Calculated properties

ωB97M-V/SMD//B3LYP-D4 gives the aqueous cleavage of the Si-O bond of Si(OH)F2-OSiH3 (a cluster model of SiO2) by acid hydrolysis with H3O⁺ (4 further explicit waters, etchant at 1 mol/L, associative path) (remark: this method missed its lab check; probably too high, as the hydronium must stay beside the bond) a gas-phase electronic part of the Gibbs energy barrier at 25 °C of 32.1 kJ/mol, a continuum solvation part of the Gibbs energy barrier at 25 °C of -37.8 kJ/mol, a zero-point part of the Gibbs energy barrier at 25 °C of 11.0 kJ/mol, a thermal enthalpy part of the Gibbs energy barrier at 25 °C of -3.7 kJ/mol and an entropic (-TΔS) part of the Gibbs energy barrier at 25 °C of 59.9 kJ/mol.